α-quartz SiO₂(0001) with 9.7 geminal SiOH/nm², band of the antisymmetric Hf-Cl stretch of Cl bonded to Hf (2 modes per cell) at the reacting site after the step O-H* + HfCl4 → O-HfCl3* + HCl, lateral cell size 1.4 nm²
functional: PBEsol
remark: not checked against measurements; the product may have lower forms; less sure, as it couples to atoms that were held; rough, from few k-points
infrared intensity per cell, sum of the two in-plane polarizations: 170 km/mol

bare (111)-oriented Ir, band of the symmetric C-H stretch of CH3 bonded to C (one mode per cell) at the reacting site before the step Et* + H* → C2H6 (earlier: C2H6 dissociates at a bond to H), lateral cell size 1.0 nm²
functional: r2SCAN+rVV10
remark: not checked against measurements
IR band intensity per simulation cell (electric field along the surface normal): 0.2 km/mol

Si(001)-(2×1) slab with the remaining surface sites passivated by hydrogen, band of the scissor of GeH2 bonded to two Ge (one mode per cell) at the reacting site after the step Ge2H6(g) → Ge2H5* + H* (at the two atoms of one dimer (bare Ge and bare Ge)), lateral cell size 2.4 nm²
functional: rev-vdW-DF2
remark: not checked against measurements; the product may have lower forms
IR band intensity per simulation cell (electric field along the surface normal): 26 km/mol

aminated monoclinic HfO₂(001) with 3.8 bridging NH₂ and 3.8 bridging OH per square nanometre, band of the Hf-O stretch of O bonded to Hf and Mo (mixed with the antisymmetric Hf-N stretch of NH bonded to two Hf and Mo; the higher in wavenumber of 2 such; one mode per cell) at the reacting site after the step N-H* + MoO2Cl2 → N-MoO2Cl* + HCl, lateral cell size 1.1 nm²
functional: PBEsol
remark: not checked against measurements; the product may have lower forms; less sure, as it couples to atoms that were held; rough, from few k-points
infrared intensity per cell, sum of the two in-plane polarizations: 120 km/mol

β-Si₃N₄(0001) covered with NH₂ (6.0 nm⁻²) and NH (6.0 nm⁻²), band of the rock of NH2 bonded to Hf and N (mixed with the twist of NH2 bonded to Hf and N; one mode per cell) at the reacting site after the step N-HfCl3* + N2H4 → N-HfCl2(NHNH2)* + HCl (earlier: HfCl4 binds at N-H and loses Cl as HCl), lateral cell size 1.5 nm²
functional: PBEsol
remark: not checked against measurements; the product may have lower forms; less sure, as it couples to atoms that were held; rough, from few k-points
infrared intensity per cell, sum of the two in-plane polarizations: 81 km/mol

otherwise H-terminated Si₀.₂₅Ge₀.₇₅(001)-(2×1), band of the symmetric Si-B stretch of BH2 bonded to two Si (one mode per cell) at the reacting site after the step B2H6(g) → BH3* + BH3(g) (at the two atoms of one dimer (bare Si and bare Si)), lateral cell size 2.5 nm²
functional: rev-vdW-DF2
remark: not checked against measurements; the product may have lower forms
IR band intensity per simulation cell (electric field along the surface normal): 0.3 km/mol

a-InGaZnO₄ (6.9 OH/nm²), band of the antisymmetric N-C stretch of CH2 bonded to C and N (mixed with the rock of CH3 bonded to C; one mode per cell) at the reacting site before the step O-SiH2(NEt2)* + H2O → O-SiH2(OH)* + HNEt2 (earlier: SiH2(NEt2)2 binds at O-H and loses NEt2 as HNEt2), lateral cell size 1.2 nm²
functional: PBEsol
remark: not checked against measurements; one small patch, and a learned potential made the glass; rough, from few k-points
infrared intensity per cell, sum of the two in-plane polarizations: 39 km/mol

clean β-Ga₂O₃(010) surface, band of the Hf-O stretch of O bonded to two Ga and Hf (mixed with the Ga-O stretch of O bonded to two Ga and Hf; skeletal bend at Ga bonded to five O; one mode per cell) at the reacting site after the step HfCl4 → HfCl3* + Cl*, lateral cell size 1.4 nm²
functional: r2SCAN+rVV10
remark: not checked against measurements; other bonds also changed, which the equation doesn't show; the product may have lower forms
IR band intensity per simulation cell (electric field along the surface normal): 26 km/mol

bare (110)-oriented Mo, band of the antisymmetric deformation of CH3 bonded to N (2 modes per cell) at the reacting site after the step NMe2* → NMe* + CH3* (earlier: NMe2 is adsorbed alone), lateral cell size 1.1 nm²
functional: r2SCAN+rVV10
remark: not checked against measurements; the product may have lower forms
IR band intensity per simulation cell (electric field along the surface normal): 0.0 km/mol

bare Ru(0001), band of the symmetric Ru-Mo stretch of Mo bonded to three Cl and four Ru (mixed with the motion of the slab's own bonds; Mo-Cl stretch of Cl bonded to Mo and Ru; one mode per cell) at the reacting site after the step MoCl4* → MoCl3* + Cl* (earlier: MoCl5 dissociates at its bond to Cl), 1.0 nm² cell
functional: PBEsol
remark: not checked against measurements; the product may have lower forms
IR band intensity per simulation cell (electric field along the surface normal): 0.0 km/mol

bare La₂O₃(0001) in its hexagonal phase, band of the rock of CH3 bonded to N (mixed with the antisymmetric N-C stretch of CH3 bonded to N; the 3rd highest in wavenumber of 4 such; one mode per cell) at the reacting site after the step SiMe3(NMe2) → SiMe3* + NMe2*, lateral cell size 1.2 nm²
functional: rev-vdW-DF2
remark: not checked against measurements; the product may have lower forms
IR band intensity per simulation cell (electric field along the surface normal): 0.0 km/mol

GaN(101̄0), clean surface, band of the symmetric Mo-N stretch of N bonded to three Ga and Mo (mixed with the Ga-N stretch of N bonded to three Ga and Mo; one mode per cell) at the reacting site after the step MoO2Cl2 → MoO2Cl* + Cl*, lateral cell size 1.0 nm²
functional: r2SCAN+rVV10
remark: not checked against measurements; the product may have lower forms
IR band intensity per simulation cell (electric field along the surface normal): 27 km/mol

bare (111)-oriented Rh, band of the rock of CH3 bonded to two Rh (2 modes per cell) at the reacting site after the step OMe* → O* + CH3* (earlier: OMe is adsorbed alone), lateral cell size 1.0 nm²
functional: rev-vdW-DF2
remark: not checked against measurements; the product may have lower forms
IR band intensity per simulation cell (electric field along the surface normal): 0.0 km/mol

Ge(111) with a full monolayer of H in on-top sites, band of the symmetric C-H stretch of CH3 bonded to Si (3 modes per cell) at the reacting site after the step Ge-H* + SiMe3(NMe2) → Ge-SiMe3* + HNMe2, lateral cell size 1.2 nm²
functional: r2SCAN+rVV10
remark: not checked against measurements; the product may have lower forms
IR band intensity per simulation cell (electric field along the surface normal): 9.4 km/mol

hydroxylated (001)-oriented monoclinic ZrO₂ surface with 7.5 × 10¹⁴ bridging OH/cm², band of the O-H stretch of hydrogen-bonded OH bonded to two Zr (the higher in wavenumber of 2 such; 2 modes per cell) at the reacting site after the step O-H* + SiMe3(NMe2) → O-SiMe3* + HNMe2, lateral cell size 1.1 nm²
functional: PBEsol
remark: not checked against measurements; the product may have lower forms
IR band intensity per simulation cell (electric field along the surface normal): 1.0 km/mol

bixbyite Y₂O₃(111) hydroxylated to 3.1 bridging OH groups per nm², band of the bend of OH bonded to three Y (the lower in wavenumber of 2 such; one mode per cell) at the reacting site after the step O-H* + MoO2Cl2 → O-MoO2Cl* + HCl, lateral cell size 1.9 nm²
functional: PBEsol
remark: not checked against measurements; the product may have lower forms
IR band intensity per simulation cell (electric field along the surface normal): 0.2 km/mol